a photodiode's simulation (drift-diffusion, with HSE06's gap and carriers and r²SCAN+rVV10's spectrum) predicts that MoTeSe [P63mc] has a η × f_3dB of 0.00 GHz and a QE (λ = 850 nm) of 0.00 %. a photodiode's simulation (drift-diffusion, with HSE06's gap and carriers and r²SCAN+rVV10's spectrum) predicts that Al4SiC4 [P63mc] has a η × f_3dB of 0.00 GHz and a QE (λ = 850 nm) of 0.00 %. a photodiode's simulation (drift-diffusion, with HSE06's gap and AMSET on r²SCAN's bands) predicts that cubic BaZrO3 [Pm-3m] has a η × f_3dB of 0.00 GHz and a QE (λ = 266 nm) of 0.00 %. a photodiode's simulation (drift-diffusion, with HSE06's gap and AMSET on r²SCAN's bands) gives LuYO3 [P63/mmc] a η × f_3dB of 0.00 GHz and a QE (λ = 266 nm) of 0.00 %.